* Si(111), with one OH on each top Si atom, recoil ejection of Si(OH) from the surface, kick along the outward normal to the group Si(OH) as a whole, which has 3 Si-Si bonds to the surface and whose Si lies 2.15 Å below the highest atom, 1.15 nm² cell at 0 K, one trajectory after a recoil of 7.871 eV: r2SCAN molecular dynamics magnetic moment enclosed by the atom-centred spheres of the Si(OH) at a simulation time of 8.8 fs 0.00 Bohr magnetons, magnetic moment enclosed by the atom-centred spheres of the Si(OH) at a simulation time of 19.3 fs 0.00 Bohr magnetons, magnetic moment enclosed by the atom-centred spheres of the Si(OH) at a simulation time of 31.3 fs 0.16 Bohr magnetons, magnetic moment enclosed by the atom-centred spheres of the Si(OH) at a simulation time of 47.8 fs 0.10 Bohr magnetons, magnetic moment enclosed by the atom-centred spheres of the Si(OH) at a simulation time of 67.3 fs 0.12 Bohr magnetons, magnetic moment enclosed by the atom-centred spheres of the Si(OH) at a simulation time of 88.3 fs 0.20 Bohr magnetons